First-principles data

We ran r2SCAN+rVV10 on the etch step (*O)(*Si)(*SiCl)SiCl + HCl(g) → (*Si)(*SiCl)SiCl2···*OH (HCl adding across the Si-O back bond; O inserted in one of its back bonds) on Cl/Si(100)-(2×1) with Cl-Si-Si-Cl dimers (1.18 nm² surface cell) (remark: not checked against measurements) and found that its adsorption energy E_ads before reaction (negative = exothermic) is -0.15 eV, its reaction energy from separated reactants to product is 1.07 eV and its ΔE_rxn (separated reactants → product, best site found) is 0.96 eV. When the reaction O-ZrCl3* + H2O → O-ZrCl2(OH)* + HCl (co-reactant's ligand exchange; following O-H* + ZrCl4 → O-ZrCl3* + HCl; the grafted Zr is bonded to one O and one OH of the surface) on α-cristobalite SiO2(101) with single silanols (one OH per surface Si) at 4.9 per nm² (1.63 nm² surface cell) is calculated with r2SCAN+rVV10 (remark: not checked against measurements), the E_ads before reaction (negative = bound) is -1.02 eV, the reaction energy from separated reactants to separated products is 0.30 eV, the E(adsorbed products) − E(separated reactants), before desorption is -0.01 eV and the energy cost of desorbing the gaseous product from the surface is 0.31 eV. We ran RPBE//r2SCAN+rVV10 on the reaction SiHCl3(g) + H* → SiHCl2* + HCl(g) (exchange with a surface group; the two bonds swap partners) at a surface Ge atom on H/Ge(110) (1.36 nm² surface cell) (remark: not checked against measurements) and found that its E_ads before reaction (negative = bound) is 0.15 eV, its reaction energy from separated reactants to separated products is 0.92 eV, its E(adsorbed products) − E(separated reactants), before desorption is 0.95 eV and its energy cost of desorbing the gaseous product from the surface is -0.04 eV. When the etch step (*Ge)2(*SiH)GeH + HF(g) → (*Ge)(*SiH)GeHF + *GeH (HF breaking the Ge-Ge back bond) on H-terminated Si0.5Ge0.5(100)-(2×1) surface with one H per dimer atom (1.22 nm² surface cell) is calculated with ωB97M-V//r2SCAN+rVV10 (remark: not checked against measurements; one random arrangement of the alloy), the E_ads before reaction (negative = bound) is -0.21 eV and the reaction energy from the separated reactants to the product is 0.35 eV. We ran RPBE//r2SCAN+rVV10 on the reaction GeH4(g) → GeH3* + H* (dissociative adsorption) at the two atoms of one dimer (bare Si and bare Si) on clean Si(001)-2×1 with a single C atom at the nearest non-bonded equivalent surface site (2.36 nm² surface cell) (remark: not checked against measurements) and found that its E_ads before reaction (negative = bound) is -0.06 eV and its reaction energy relative to the separated reactants is -1.85 eV. We ran ωB97M-V//r2SCAN+rVV10 with a CCSD(T) cluster correction on the etch step (*N)2(*NH)Si(NH2) + H2O(g) → (*N)2Si(NH2)(OH)···*NH2 (H2O adding across the Si-N back bond (to *NH)) on NH2/NH-terminated β-Si3N4(0001) (6.0 and 6.0 nm⁻², respectively) (1.50 nm² surface cell) (remark: not checked against measurements) and found that its E_ads before reaction (negative = bound) is -0.39 eV and its reaction energy from the separated reactants to the product is 1.07 eV.